Compound  Space group  Functional  Remark  Result
Sc2Rh5GeSi2  P4/mbm  r²SCAN  -  Vzz at the Sc nucleus 3.01 ×10²¹ V/m²; EFG asymmetry (Sc) 0.27; absolute value of the nuclear quadrupole coupling constant of scandium 16.0 MHz; highest zero-field quadrupole resonance frequency of the Sc nuclei 3.41 MHz; Vzz at the Si nucleus -2.02 ×10²¹ V/m²; EFG asymmetry (Si) 0.07
antiperovskite La3PbC  -  r²SCAN  metallic, and in good metals electrons carry most of the heat  electronic heat conductivity λe at 300 K by the Wiedemann–Franz–Lorenz law 7.6 W/m-K; bulk/shear modulus ratio 1.50; longitudinal elastic wave velocity (vl) 4.05 km/s; transverse elastic wave velocity vt 2.41 km/s; Debye sound velocity vD 2.67 km/s; θD 259 K; minimum lattice thermal conductivity κ_min 0.53 W/m-K
Hf2ZrCo2Pd2As4  Pm  r²SCAN  -  volume 17 A^3/atom
Ba3OsN3  P63/m  r²SCAN  -  ab-plane hole mass 15 m_e; hole effective mass along [001] 0.86 m_e
Y2Ga3Al2  Cmcm  r²SCAN  -  hyperbolic bandwidth 0.00 eV; interband ε2 averaged over 800–2500 nm 35
AgBi2  C2/m  r²SCAN+rVV10  -  Ag 4d projected DOS at the Fermi level (states/eV per Ag atom) 0.060; Bi 6s projected DOS at the Fermi level (states/eV per Bi atom) 0.030; Bi 6p projected DOS at the Fermi level (states/eV per Bi atom) 0.50
Sc4RuZn  P4/mmm  r²SCAN  -  Sc–Ru nearest-neighbor distance 2.75 angstrom; Sc–Zn nearest-neighbor distance 2.85 angstrom
NaCaSmBr6  P-31c  r²SCAN+rVV10  -  Sm–Br nearest-neighbor distance 2.85 angstrom; Ca–Br nearest-neighbor distance 2.88 angstrom; Na–Br nearest-neighbor distance 2.98 angstrom